Calculated properties

monoclinic gallium(III) sulfide (+3.6% biaxial strain in the (001) plane) was studied in HSE, where its mean electron effective mass equals 0.30 m_e.
Within r²SCAN+rVV10, orthorhombic CaMgO$_{10}$Ti$_4$ in Amm2, No. 38 (remark: doubtful) is found to have a mean electron effective mass of 1.35 m_e.
Within LDA, trigonal ordered Pb$_2$SnSe$_{0.5}$Te$_{2.5}$ in P3m1, No. 156 (remark: doubtful: the gap is so narrow that the bands may be inverted) is found to have a mean electron effective mass of 0.12 m_e.
Within r²SCAN+D3(BJ), trigonal ordered Ga$_{0.875}$Al$_{0.125}$Te$_{0.375}$Se$_{0.625}$ in P3m1, No. 156 (+0.75% biaxial strain in the (0001) plane) is found to have a mean electron effective mass of 0.15 m_e.
tungstenite (tungsten disulfide) in P6$_3$/mmc, No. 194 (+1.2% shear strain between [11-20] and [1-100]) was studied in GFN1-xTB (tight binding) (remark: doubtful), where its mean electron effective mass equals 0.89 m_e.
wurtzstannite CZTS was studied in r²SCAN, where its mean electron effective mass equals 0.12 m_e.
Pb3ZrTiSnO9 in Cm was studied in GGA-PBEsol, where its mean electron effective mass equals 0.36 m_e.
Within LDA, rhombohedral BiLaMg$_2$O$_6$ in R3, No. 146 is found to have a mean electron effective mass of 0.46 m_e.
Within GGA-PBEsol, rhombohedral C$_2$CdNiO$_6$ in R-3, No. 148 (remark: doubtful) is found to have a mean electron effective mass of 7.20 m_e.
Within BLYP, orthorhombic CaPb$_2$Te$_3$ in Immm, No. 71 (-1% uniaxial strain along [010]) is found to have a mean electron effective mass of 0.17 m_e.
Within GGA-PBEsol, rhombohedral HfO$_6$SiZn$_2$ in R3, No. 146 is found to have a mean electron effective mass of 0.36 m_e.
Within r²SCAN+D3(BJ), C4H6O2 in Fdd2 (at 4 GPa) is found to have a mean electron effective mass of 1.60 m_e.
orthorhombic C$_5$H$_7$Br$_2$N$_5$ in Pnma, No. 62 (on the lattice of C5H7Cl2N5) was studied in rVV10, where its mean electron effective mass equals 2.28 m_e.
tetragonal CsCu$_2$P in I4$_1$/amd, No. 141 (at 2 GPa) was studied in GGA-PBEsol, where its mean electron effective mass equals 0.38 m_e.
triclinic C$_9$H$_5$N in P-1, No. 2 (at 4 GPa) was studied in HLE16 (remark: doubtful), where its mean electron effective mass equals 5.55 m_e.
Within TASK, monoclinic CdMg$_4$S$_6$Zn in P2/m, No. 10 (at 8 GPa) is found to have a mean electron effective mass of 0.37 m_e.
Within r²SCAN, orthorhombic magnesium tetraboride in Pnma, No. 62 (-1.2% biaxial strain in the (100) plane) is found to have a mean electron effective mass of 0.44 m_e.
rhombohedral Al$_2$O$_6$SnSr in R32, No. 155 was studied in optB88-vdW, where its mean electron effective mass equals 0.28 m_e.
trigonal Be$_5$Hg$_3$S$_7$Se in P3m1, No. 156 (+0.8% biaxial strain in the (10-10) plane) was studied in GGA-PBEsol (remark: doubtful: the gap is so narrow that the bands may be inverted), where its mean electron effective mass equals 0.16 m_e.
orthorhombic Ge$_2$O$_8$SiTi in Pmmm, No. 47 was studied in r²SCAN, where its mean electron effective mass equals 0.96 m_e.
tetragonal ordered MgSe$_{0.8}$Te$_{0.2}$ in I4/m, No. 87 was studied in GLLB-SC (remark: doubtful), where its mean electron effective mass equals 0.32 m_e.
Within HISS, rhombohedral CH$_6$BF$_4$N$_3$ in R3m, No. 160 (at 6 GPa) is found to have a mean electron effective mass of 1.77 m_e.
Within rVV10, cubic LiPbRhZr in F-43m, No. 216 is found to have a mean electron effective mass of 2.42 m_e.
Within r²SCAN, 4H-ZnS in P63mc is found to have a mean electron effective mass of 0.20 m_e. As measured, ZnS (phase not stated) has an electron mass of 0.28 m_e (300 K).
orthorhombic LaN$_2$OTa in Fmmm, No. 69 was studied in r²SCAN, where its mean electron effective mass equals 0.38 m_e.
orthorhombic B$_6$CNa in Amm2, No. 38 (+1% biaxial strain in the (001) plane) was studied in HSE, where its mean electron effective mass equals 0.35 m_e.
Within vdW-DF-cx, NiN4H6O4 in C2/m is found to have a mean electron effective mass of 3.03 m_e.
Within rVV10, C5FeO5 in C2/c (+2% biaxial strain in the (001) plane) (remark: doubtful: two programs disagree under rVV10) is found to have a mean electron effective mass of 4.56 m_e.
Within r²SCAN+rVV10, rhombohedral C$_6$Si$_5$Sn in R3, No. 146 (-1% uniaxial strain along [0001]) is found to have a mean electron effective mass of 0.38 m_e.
monoclinic C$_6$H$_4$ClNO in P2$_1$, No. 4 was studied in rVV10 (remark: doubtful), where its mean electron effective mass equals 2.58 m_e.
Within mBJ, monoclinic ordered Sn$_{0.75}$Si$_{0.25}$SSe in P2/m, No. 10 (+0.75% biaxial strain in the (100) plane) is found to have a mean electron effective mass of 0.47 m_e.
Within PBEsol+D3, C4H10N2O2 in Pnma (-0.8% biaxial strain in the (100) plane) is found to have a mean electron effective mass of 2.25 m_e.